Computed values

DFT-HSE06 run on copper scandium selenide Cu3ScSe3 (space group No. 148) finished: static permittivity = 18.5
Eliashberg theory (on r2SCAN's linear response, with PBEsol's spin-orbit correction) run on gallium hafnium nitride Ga2Hf5N3 (space group No. 166) finished: product of λ and the phonons' mean square energy in r2SCAN, with any correction for spin-orbit coupling = 400 meV², logarithmic mean energy of the phonons that couple = 19.4 meV
PBEsol, on the structure from r2SCAN run on calcium vanadium oxide Ca3VO6 (space group No. 36) finished: electronic permittivity in PBEsol = 11.30
r2SCAN+rVV10, harmonic run on cesium silver niobium selenide CsAg2NbSe4 (space group No. 40) finished: lowest phonon among the waves that double the cell (negative if imaginary) by r2SCAN = -12 cm⁻¹, highest phonon at Γ without the LO shift by r2SCAN = 316 cm⁻¹, lowest optical phonon at Γ (negative if imaginary) by r2SCAN = 23 cm⁻¹, top of the phonon spectrum by r2SCAN = 321 cm⁻¹, most imaginary phonon (negative, or 0 if there is none) by r2SCAN = -12 cm⁻¹
DFT-r2SCAN run on CrB-type YSi (space group Cmcm) finished: volume = 21.7 Å³/atom
DFT-r2SCAN run on ytterbium silver silicide YbAgSi (space group No. 189) (remark: the magnetic order is undecided) finished: net moment = 0.15 μB/atom
DFT-HSE06 run on calcium tin oxide CaSn2O5 (space group No. 63) finished: calculated least direct gap = 3.29 eV
phonons alone in r2SCAN, at 300 K run on rubidium rhodium telluride Rb2Rh3Te6 (space group No. 12) finished: mean free path of electrons at 300 K in r2SCAN = 2.0 nm